We ran ωB97X-D3(BJ) on gaseous Co(acac)(CO)⁺ (quartet, cation of: (acetylacetonato)(carbonyl)cobalt) and found that its Hirshfeld charge on the Co atom is 0.60 e, its Hirshfeld charge on the acetylacetonato ligand is 0.11 e, its Hirshfeld charge on the carbonyl ligand is 0.29 e, its Hirshfeld spin population on the Co atom is 2.65, its Hirshfeld spin population on the acetylacetonato ligand is 0.30 and its Hirshfeld spin population on the carbonyl ligand is 0.04. When gaseous Co(NH2)(iPr-amd)⁺ (quintet, cation of: amido(N,N'-diisopropylacetamidinato)cobalt) is calculated with ωB97X-D3(BJ) (remark: a ground state's spin is unsure), the Hirshfeld charge on the Co atom is 0.46 e, the Hirshfeld charge on the amido ligand is -0.10 e, the Hirshfeld charge on the N,N'-diisopropylacetamidinato ligand is 0.64 e, the Hirshfeld spin population on the Co atom is 2.65, the Hirshfeld spin population on the amido ligand is 0.31 and the Hirshfeld spin population on the N,N'-diisopropylacetamidinato ligand is 1.05.